fluorite-type radium difluoride, (110) slab, 6.7 Å film by r2SCAN+D4+SOC → ionization potential (IP) 6.2 eV
Pb2HgBr4 [C2/m, #12] by HSEsol → calculated minimum direct band gap 2.007 eV
Ba2BiTaO6 [R-3], Co substituting for Bi, 1 in 4 by HSE06 (remark: doubtful: it includes the strain energy of another functional's geometry) → substitution energy 0.0 eV
TaW4Mo5 [P4/mmm] by HSE06 (remark: doubtful) → mean density of states in a window of roughly ±0.2 eV centred on EF 0.481 states/eV per atom